First-principles data

1. Cu2SnSe2S (Cc): r²SCAN calculated band gap 0.00 eV
2. Ba4In2Te2S5 (P4/mbm): r2SCAN+rVV10 calculated band gap 2.39 eV
3. CaLaGaMoO6 (Pc): r2SCAN+U calculated band gap 1.33 eV
4. MgZnSnO4 (P4122): HSE calculated band gap 4.00 eV